DFT (r2SCAN) gives Mg2Se3O in P21 (on the lattice of Mg2S3O) a mean nearest-neighbor separation of 2.094 Å and an average distance from the Se site to its first coordination shell of 2.192 Å.
DFT-PBEsol predicts that YIn5Bi2O14 in C2/m has a hole effective mass m_h* harmonically averaged over directions of 1.257 m0, a modulus of rigidity (Hill average) of 60.31 GPa, a Young's modulus E in the Hill approximation of 160.0 GPa, a highest Γ-point phonon frequency of the simulation cell of 704.2 1/cm, a VRH Poisson's ratio of 0.327 and a longitudinal sound velocity v_l (polycrystalline) of 5.547 km/s.